## α-quartz silicon(IV) oxide, H at an interstitial site next to a Sn substitutional on Si, charge +1, atom: Si with 4 O at 1.59 to 1.71 Å, 2.3 Å from the defect
r2SCAN results
ground-state q$_{Bader}$(Si): 3.22 e
Δq$_{Bader}$(Si) relative to the pristine bulk: -0.01 e

## HfCp(NMe2)3 adsorbed on amorphous InGaZnO4 with 6.9 OH per nm², coverage 0.86 per nm², intact
rev-vdW-DF2//r2SCAN+rVV10 results
remark: not checked against measurements; one small patch, and a learned potential made the glass; the surface is metastable, as it has a lower form
binding energy to the surface (negative if bound): -2.13 eV

## acid ionization of [Cr(C$_{6}$H$_{5}$N$_{3}$)(H$_{2}$O)$_{5}$]³⁺ in water to H⁺ and the conjugate base [Cr(C$_{6}$H$_{5}$N$_{3}$)(OH)(H$_{2}$O)$_{4}$]²⁺, ligand, in any protonation state: benzotriazole
PBE0-D3(BJ)/SMD//B3LYP-D4 with 12 explicit outer waters results
remark: the same calculation in ωB97M-V/SMD missed its lab check; the method's mean absolute error on like measurements is 2.2 log units
acid dissociation constant (pKa) at 25 °C: 2.4

## Co(0001) (clean surface), reaction Ti(NMe2)4 → Ti(NMe2)3* + NMe2* (Ti(NMe2)4 = tetrakis(dimethylamido)titanium), 0.84 nm² cell, gas at 10 Pa
transition-state theory on rev-vdW-DF2//r2SCAN+rVV10 results
remark: this method missed its lab check on sticking probabilities; crowded by its periodic images; the saddle may be that of another motion
lg(k/s⁻¹) for the reaction starting from the adsorbed state, 250 °C: 8.0

## first transition state in the aqueous cleavage of the Si-N bond of Si(OH)3-NHSiH3 (a cluster model of silicon nitride) by HF with H3PO4, 3 further explicit waters, etchant at 1 mol/L, its parts already together, associative path; at this point: Si-F forms
ωB97M-V/SMD//B3LYP-D4 results
Wiberg bond order (WBO) of the silicon–nitrogen bond to the leaving group: 0.50
IAO net charge q(Si) of the central atom: 1.90 e
leaving-nitrogen IAO charge: -0.95 e
Si-F Wiberg bond order (forming bond): 0.17

## unsupported 5-cation-layer HfO$_{2}$ (101) slab cleaved from the tetragonal P42/nmc phase, indexed on a 3.6 × 3.6 × 5.2 Å cell, with 4 × (O replaced by NH) on each face per 45 Å² cell
PBEsol on r2SCAN+rVV10 geometries results
remark: not checked against measurements; it may have no barrier to the lower form; only metastable
surface energy γ (mean of both faces, relative to the crystal and free NH3 and H2O at 0 K): 2.73 J/m²
excess energy over the bulk monoclinic (P21/c) polymorph and free NH$_{3}$ and H$_{2}$O molecules at 0 K: 895.5 meV per cation
reaction energy relative to the bare film per O replaced by NH, with NH$_{3}$ consumed and H$_{2}$O released (negative if favorable): 1.036 eV

## clean (100)-oriented TiN surface, Mo(C6H6)2 adsorbed on a full inhibitor layer of butanethiol (bound by BuSH → C4H9S* + ½ H2; 5.6 per nm²), less one molecule per cell,, 1.78 nm² cell
optB88-vdW//r2SCAN+rVV10 results
remark: not checked against measurements; a structure isn't fully relaxed; the reference layer relaxed to a lower form
adsorption energy for molecular (undissociated) adsorption, negative if favorable: -0.78 eV

## product complex of the gas-phase silylation Ir(MeCp)(cod) + SiH4 → Ir(SiH3)(cod) + MeCpH, singlet; MeCpH: 1-methylcyclopentadiene, cod: 1,5-cyclooctadiene
r2SCAN-D4//ωB97X-D3(BJ) results
remark: not checked against measurements
ΔH_298 with respect to the isolated reactants: -12.3 kJ/mol